1. tetragonal XeF$_2$ in I4/mmm, tetragonal: r2SCAN+D4 heat of formation -0.66 eV/atom [experiment: formation enthalpy = -39.2 kcal/mol (solid, 298 K)]
2. monoclinic Li$_2$CuO$_3$ in C2/m, monoclinic: r2SCAN meta-GGA heat of formation -1.31 eV/atom